DFT results

Q: What does r²SCAN give for the (110) surface of Zr8Sn (I4/mmm) (13.6 Å film)?
A: The calculated E<sub>g</sub> is 0.00 eV.

Q: What does HISS+SOC give for a (11-20)-oriented surface of ordered Sn<sub>0.25</sub>Ge<sub>0.75</sub>Se<sub>0.75</sub>Te<sub>0.25</sub> (R3m) (d<sub>slab</sub> = 4.0 Å)?
A: The calculated E<sub>g</sub> is 1.60 eV.

Q: What does HSE give for Rb<sub>5</sub>TlCl<sub>2</sub>Br<sub>4</sub> (Cm)?
A: The atomic volume is 39.9 Å^3/atom.

Task: estimate the HSEsol result for an ultrathin sheet of Cu<sub>2</sub>SnCl<sub>6</sub> (R-3) (1 ML).
Answer: calculated smallest direct gap 2.413 eV

Q: What does r²SCAN give for In3Sn (Pm-3m) (remark: doubtful)?
A: The mean density of states in a window of roughly ±0.2 eV centred on E<sub>F</sub> is 0.386 states/eV per atom and the ⟨v<sub>F</sub>⟩ is 11.99 10⁵ m/s.

Task: estimate the r²SCAN result for the (11-20) surface of PbMn2Cl6 (P-31m) (12.9 Å film).
Answer: average distance from each atom to its closest neighbor 2.514 Å, film thickness measured between the outermost atomic centers 12.13 Å and smallest interatomic separation 2.423 Å

Task: estimate the r²SCAN result for a (110)-oriented surface of Y<sub>2</sub>ZnIn (Fm-3m) (d<sub>slab</sub> = 7.7 Å) (remark: doubtful).
Answer: mean density of states in a window of roughly ±0.2 eV centred on E<sub>F</sub> 0.773 states/eV per atom

Q: What does DD-RSH-CAM give for FrLiHgS<sub>2</sub> (I-4m2)?
A: The calculated largest energy gap near the Fermi level is 2.494 eV and the calculated energy of the lowest unoccupied state relative to the highest occupied state is 2.494 eV.

Task: estimate the PBEsol+DMFT result for Ga substituting for Fe (next to 8 Fe) in Fe11Si5 (Pm-3m) (1 in 22).
Answer: maximum PM-phase persistent d-shell moment 2.352 μ_B and maximum short-time (τ = 0) d-shell moment 2.613 μ_B

Task: estimate the BEEF-vdW result for Ta substituting for Nb (Ta<sub>Nb</sub>) in ordered NbGa<sub>1.5</sub>Al<sub>1.5</sub> (P-4m2) (1 out of 8) (remark: doubtful).
Answer: energy of substitution 0.54 eV

Q: What does r²SCAN give for the (010) surface of TiMo (Pmmn) (14.1 Å film)?
A: The mean density of states in a window of roughly ±0.2 eV centred on E<sub>F</sub> is 1.097 states/eV per atom.

Q: What does r²SCAN give for a (110)-oriented surface of MgPtAs (F-43m) (d<sub>slab</sub> = 8.6 Å)?
A: The average distance from each atom to its closest neighbor is 2.515 Å, the film thickness measured between the outermost atomic centers is 6.503 Å and the smallest interatomic separation is 2.451 Å.